TaMo2 [I4/mmm], on the lattice of WMo2 by PET-OMAD-S (machine-learned potential) -> stiffness matrix element C44 80.91 GPa, isotropic Poisson ratio (VRH) 0.345, polycrystalline longitudinal elastic wave velocity vl 5.420 km s⁻¹, polycrystalline transverse sound velocity 2.635 km s⁻¹, Debye temperature derived from elastic moduli 353.9 K
CdPb2S3 [P-3m1, No. 164] by PET-OMAD-S (machine-learned potential) -> stiffness matrix element C44 32.34 GPa, isotropic Poisson ratio (VRH) 0.334, polycrystalline longitudinal elastic wave velocity vl 3.566 km s⁻¹, polycrystalline transverse sound velocity 1.782 km s⁻¹, Debye temperature derived from elastic moduli 207.6 K
RuTaNbC [P-6m2, No. 187] by PET-MAD-S 1.6 (machine-learned potential) -> stiffness matrix element C44 39.77 GPa, isotropic Poisson ratio (VRH) 0.352, polycrystalline longitudinal elastic wave velocity vl 5.473 km s⁻¹, polycrystalline transverse sound velocity 2.614 km s⁻¹, Debye temperature derived from elastic moduli 364.7 K
hcp Y [P63/mmc], at 1 GPa by PET-OMAD-S (machine-learned potential) -> stiffness matrix element C44 21.56 GPa, isotropic Poisson ratio (VRH) 0.263, polycrystalline longitudinal elastic wave velocity vl 3.728 km s⁻¹, polycrystalline transverse sound velocity 2.115 km s⁻¹, Debye temperature derived from elastic moduli 224.1 K [experiment: Y (P63/mmc) at ambient pressure: Poisson's ratio 0.265 (derived from other measured elastic data); Y (hcp, P63/mmc) at ambient pressure: C44 24.31 GPa (single crystal, 300 K, adiabatic); Y (α, P63/mmc) at ambient pressure: longitudinal speed of sound 4280 m/s, transverse speed of sound 2420 m/s, Debye temperature 258 K (from elastic constants, at 0 K)]
Al2GaScN4 [P4mm, No. 99] by PET-MAD-S 1.6 (machine-learned potential) -> stiffness matrix element C44 210.4 GPa, isotropic Poisson ratio (VRH) 0.202, polycrystalline longitudinal elastic wave velocity vl 9.623 km s⁻¹, polycrystalline transverse sound velocity 5.878 km s⁻¹, Debye temperature derived from elastic moduli 916.4 K
hexagonal Li3P by PET-OMAD-S (machine-learned potential) -> stiffness matrix element C44 23.70 GPa, isotropic Poisson ratio (VRH) 0.166, polycrystalline longitudinal elastic wave velocity vl 7.542 km s⁻¹, polycrystalline transverse sound velocity 4.772 km s⁻¹, Debye temperature derived from elastic moduli 643.5 K
wurtzite HgS [P63mc] by DFT (PBEsol) -> stiffness matrix element C44 13.20 GPa, isotropic Poisson ratio (VRH) 0.379, polycrystalline longitudinal elastic wave velocity vl 3.264 km s⁻¹, polycrystalline transverse sound velocity 1.440 km s⁻¹, Debye temperature derived from elastic moduli 164.3 K [experiment: HgS (cinnabar, P3121): longitudinal speed of sound 2.4 km/s, transverse speed of sound 1.27 km/s; HgS (phase not stated): Debye temperature 152 K (calorimetric, extrapolated to 0 K)]
PtCs2C2 [P-3m1, No. 164] by PET-OMAD-S (machine-learned potential) -> stiffness matrix element C44 3.27 GPa, isotropic Poisson ratio (VRH) 0.330
Zn2HgSe2Te [P3m1, No. 156] by Stillinger-Weber (force field) -> stiffness matrix element C44 18.48 GPa, isotropic Poisson ratio (VRH) 0.332, polycrystalline longitudinal elastic wave velocity vl 3.773 km s⁻¹, polycrystalline transverse sound velocity 1.893 km s⁻¹, Debye temperature derived from elastic moduli 212.7 K
Ag2AuSb [P-3m1, No. 164] by PET-MAD-S 1.6 (machine-learned potential) -> stiffness matrix element C44 8.06 GPa, isotropic Poisson ratio (VRH) 0.448, polycrystalline longitudinal elastic wave velocity vl 2.957 km s⁻¹, polycrystalline transverse sound velocity 0.911 km s⁻¹, Debye temperature derived from elastic moduli 113.8 K
HgCd2S2Se [I-4m2, No. 119] by PET-MAD-S 1.6 (machine-learned potential) -> stiffness matrix element C44 19.80 GPa, isotropic Poisson ratio (VRH) 0.382, polycrystalline longitudinal elastic wave velocity vl 3.497 km s⁻¹, polycrystalline transverse sound velocity 1.527 km s⁻¹, Debye temperature derived from elastic moduli 171.6 K
Ga2AgTi [P4/mmm, No. 123] by PET-OMAD-S (machine-learned potential) -> stiffness matrix element C44 52.72 GPa, isotropic Poisson ratio (VRH) 0.325, polycrystalline longitudinal elastic wave velocity vl 4.550 km s⁻¹, polycrystalline transverse sound velocity 2.317 km s⁻¹, Debye temperature derived from elastic moduli 309.6 K